DFT results

1. Sc$_3$Zr (P2$_1$/m, monoclinic): r2SCAN bulk modulus 64 GPa
2. Gd3Ru4Si12 (Cmce): r2SCAN bulk modulus 154 GPa
3. LaZrIr (P4/nmm): r2SCAN bulk modulus 98 GPa
4. TaCrAl (Amm2, orthorhombic): r2SCAN bulk modulus 172 GPa
5. MoNi$_2$Pt$_2$ (C2/m, monoclinic): r2SCAN bulk modulus 265 GPa
6. BaMgPd$_2$Zn$_2$ (P$\bar{3}$m1, trigonal): r2SCAN bulk modulus 61 GPa
7. NaMg$_2$IO$_6$ (Pnnm, orthorhombic): r2SCAN bulk modulus 117 GPa
8. Ta$_3$Cu$_2$N (P4$_1$32, cubic): r2SCAN bulk modulus 237 GPa
9. BaAl$_2$S$_4$ (P4/nbm, tetragonal): r2SCAN+rVV10 bulk modulus 38 GPa
10. Tl$_3$AgTe$_2$ (P2$_1$/c, monoclinic): r2SCAN+rVV10 bulk modulus 30 GPa
11. Mg$_8$Ag$_2$Sn (Imm2, orthorhombic): r2SCAN bulk modulus 49 GPa
12. Ti$_3$Ru$_2$Sn$_3$ (P$\bar{6}$2m, hexagonal): r2SCAN bulk modulus 142 GPa
13. C6H6Cl2KNO3S (P21/c): r2SCAN+rVV10 bulk modulus 16 GPa
14. SrPdPt$_3$B (P6/mmm, hexagonal): r2SCAN bulk modulus 158 GPa
15. Nb$_5$Rh$_6$Ga (Immm, orthorhombic): r2SCAN bulk modulus 233 GPa
16. FeNi$_5$Pd$_2$ (I4/mmm, tetragonal): r2SCAN bulk modulus 203 GPa
17. Rb$_5$Au$_3$O$_2$ (Pbam, orthorhombic): r2SCAN+rVV10 bulk modulus 25 GPa
18. Ba$_6$PdPt (P$\bar{3}$1c, trigonal): r2SCAN bulk modulus 14 GPa
19. YHf$_2$Ru$_3$ (P4/mmm, tetragonal): r2SCAN bulk modulus 174 GPa
20. Ba$_2$Mg$_3$InGe$_4$ (P$\bar{4}$m2, tetragonal): r2SCAN bulk modulus 48 GPa
21. AgSbF$_6$ (Fm$\bar{3}$m, cubic): r2SCAN bulk modulus 31 GPa
22. Sr$_2$Mn$_3$Sb$_2$O$_2$ (I4/mmm, tetragonal): r2SCAN bulk modulus 60 GPa
23. LuSn2 (Cmcm): r2SCAN bulk modulus 66 GPa
24. V$_4$Mn$_5$Ga (P4/mmm, tetragonal): r2SCAN bulk modulus 95 GPa